Calculated properties

short-circuited TiN(111)/Hf₀.₅Zr₀.₅O₂(001)/TiN(111) capacitor with a polar Pca2_1 film and Ti-terminated electrodes, 8 cation planes thick, ordered alloy, rock-salt TiN strained to the film, abrupt single-domain model, polarization relative to cubic fluorite, W in place of the metal of the electrode's first plane at the top interface, polarized away from the top interface by LDA on r2SCAN+rVV10 geometries (remark: not checked against measurements; the film became distorted at an interface; the reference film became distorted at an interface) => change in the top-interface n-type Schottky barrier height relative to the unmodified interface 0.30 eV
a shorted capacitor of polar (Pca21) Hf0.5Zr0.5O2 (111) between Ru(0001) electrodes, 6 cation planes thick, ordered alloy, hcp Ru strained to fit the film, abrupt single-domain model, polarization counted from cubic fluorite, with Mo in place of the metal of the electrode's first plane at its top interface, polarized toward the top interface by TASK on r2SCAN+rVV10 geometries (remark: not checked against measurements) => change in the top-interface n-type Schottky barrier height relative to the unmodified interface -0.83 eV
a shorted capacitor of wurtzite Al0.67Sc0.33N (0001) between Mo(110) electrodes, 8 cation planes thick, ordered alloy with zigzag chains of the rarer cation, bcc Mo strained to fit the film, abrupt single-domain model, with Nb in place of the metal of the electrode's first plane at its top interface, polarized away from the top interface by PBEsol on r2SCAN+rVV10 geometries (remark: not checked against measurements) => change in the top-interface n-type Schottky barrier height relative to the unmodified interface -0.32 eV
(001)-oriented polar orthorhombic Hf₀.₅Zr₀.₅O₂ (space group Pca2_1) between short-circuited (110)-oriented tungsten electrodes, 8-cation-layer film, cation-ordered, strained bcc W electrodes matching the film, abrupt single domain, cubic fluorite taken as zero polarization, Ru in place of W in the top electrode's first plane, the top interface at the tail of P by r2SCAN+rVV10 (remark: not checked against measurements) => change in the top-interface n-type Schottky barrier height relative to the unmodified interface 0.40 eV